Calculated properties

Within HSE06, In$_{5}$Fe (I4/mcm) is found to have a DOS within ~0.4 eV of E$_{F}$ of 0.374 states/eV per atom, a degree of spin polarisation around E$_{F}$ of -14.01 % and a maximum spin magnetic moment on a single atom of 3.122 Bohr magnetons.
PtGe$_{3}$Ni$_{2}$Si$_{3}$ (Amm2) (at 16 GPa) was studied in rSCAN (remark: doubtful), where its DOS within ~0.2 eV of E$_{F}$ equals 0.357 states/eV per atom.
alpha-oxygen (started as C2/m) was studied in r²SCAN+D3(BJ), where its maximum spin magnetic moment on a single atom equals 0.659 Bohr magnetons.
AlInTe$_{2}$ (Cm) was studied in GAM (remark: doubtful: it relaxed to a cell whose proportions differ from the given one's by over 8%), where its V/N equals 39.2 A^3/atom.
Within r²SCAN+rVV10, MoVPtSe$_{6}$ (Cm) is found to have a formation energy from the elements of -0.59 eV atom⁻¹.
Within r²SCAN, Y$_{2}$N$_{3}$ (P$\bar{3}$m1) is found to have a formation energy from the elements of -0.60 eV atom⁻¹.
Within GGA-PBEsol, cubic perovskite VCaO$_{3}$ (remark: doubtful) is found to have a maximum spin magnetic moment on a single atom of 0.245 Bohr magnetons.
Within HSEsol, AlCo$_{2}$Si (Fm$\bar{3}$m) (no spin) is found to have a DOS within ~0.4 eV of E$_{F}$ of 0.630 states/eV per atom and an energy relative to the ferromagnetically initialized state of 387.4 meV per Co atom.
Within r²SCAN, orthorhombic-I zirconium dioxide (Pbca) (+1.6% biaxial strain in the (001) plane) is found to have a longest center-to-vertex distance in the O coordination polyhedron of 2.247 angstrom and a strain perpendicular to the (001) plane of -1.084 %.
Zr4PdPtNi2Si4 (Pm) was studied in MACE-MPA-0 (machine-learned potential), where its formation energy from the elements equals -0.80 eV atom⁻¹.
Within HSE12s, Al$_{3}$InN$_{3}$Sb (Cm) is found to have a DOS within ~0.2 eV of E$_{F}$ of 0.118 states/eV per atom.
Cu$_{5}$Ir (R32) was studied in r²SCAN+SOC, where its V/N equals 12.1 A^3/atom.
Within GGA-PBEsol, Li$_{5}$PS$_{4}$Cl$_{2}$ (Amm2) (-4.5% uniaxial strain along [010], other dimensions held) is found to have a mean nearest-neighbour (NN) spacing of 2.201 angstrom, a shortest P nearest-neighbour distance of 2.047 angstrom and a longest center-to-vertex distance in the P coordination polyhedron of 2.052 angstrom.
Al$_{3}$Ir$_{2}$ (P6$_{3}$/mmc) (at 6 GPa) was studied in MS-B86bl, where its V/N equals 15.9 A^3/atom.
Within LDA, Ti$_{2}$CN (C2/m) is found to have a DOS within ~0.2 eV of E$_{F}$ of 0.325 states/eV per atom.
Within GGA-PBEsol, Bi$_{2}$ZnHf$_{6}$ (P$\bar{6}$2m) is found to have a V/N of 21.3 A^3/atom.